DFT results

Crystal; Space group; Case; Method; Result
PdAl; P213; (001) surface, 9.8 Å film; DFT (PBEsol); density of states within about 0.2 eV of the Fermi energy 0.323 states/eV per atom
orthorhombic KMnFeAs2; #67; (110) slab, slab thickness = 4.9 Å; DFT-LDA; "density of states within about 0.2 eV of the Fermi energy 0.774 states/eV per atom; spin polarization ratio near the Fermi energy -29.10 %; largest local magnetic moment (spin contribution) 2.555 Bohr magnetons"
rock-salt AlAs; -; (001) slab, slab thickness = 7.9 Å; r2SCAN meta-GGA; density of states within about 0.2 eV of the Fermi energy 0.495 states/eV per atom
orthorhombic ScTaB2; #31; (100) slab, slab thickness = 7.8 Å; DFT (PBE); density of states within about 0.2 eV of the Fermi energy 0.432 states/eV per atom
LaIn3; Pm-3m; (111) surface, 8.1 Å film; revPBE; density of states within about 0.2 eV of the Fermi energy 0.856 states/eV per atom
rhombohedral TiTaC2; #166; (11-20) slab, slab thickness = 6.2 Å; DFT (PBE); density of states within about 0.2 eV of the Fermi energy 0.593 states/eV per atom
Ru2Cu3Al5; C2/m; (110) surface, 7.9 Å film; BLYP; density of states within about 0.2 eV of the Fermi energy 0.373 states/eV per atom
monoclinic NiBi2; #12; (001) slab, slab thickness = 5.5 Å; DFT (PBEsol); density of states within about 0.2 eV of the Fermi energy 0.511 states/eV per atom